Calculated properties

| Compound | Symmetry | Theory | net magnetization [μ_B/atom] |
|---|---|---|---|
| CaGa2N2 | No. 194 | r2SCAN meta-GGA | 0.00 |
| Cu2SbTeSe2 | Imm2 | r2SCAN meta-GGA | 0.00 |
| V3Cr3GeSi | Ia-3 | DFT (PBEsol) | 0.00 |
| Ga4Sb3Sn | No. 121 | r2SCAN meta-GGA | 0.00 |
| Cu2Nb4O11 | No. 4 | r2SCAN+U | 0.00 |
| Au4Pt | No. 166 | r2SCAN meta-GGA | 0.00 |
| AuIn3Te5 | C222 | r2SCAN+rVV10 | 0.00 |
| manganese(II) oxide | No. 119 | r2SCAN+U | 0.00 |